First-principles data

MgZnLa2Ge2 (Immm) was studied in HSE06, where its volume equals 24.3 Å³ per atom.
Within LAK, Hf5RhRu4 (P4/mmm) (+2% biaxial strain in the (001) plane) (remark: doubtful) is found to have a density of states within about 0.2 eV of the Fermi level of 0.282 states/eV per atom.
Mg5ZnSe3Te3 (P3m1) (under biaxial strain of +0.75% in the (11-20) plane) was studied in r2SCAN, where its calculated smallest direct gap equals 2.187 eV.
Ni9ZnSb2 (P4/mmm) was studied in r2SCAN, where its lattice constant a equals 3.657 Å, its lattice constant c equals 10.80 Å, its density equals 9.622 g/cm³ and its mean distance to the nearest neighbour equals 2.531 Å.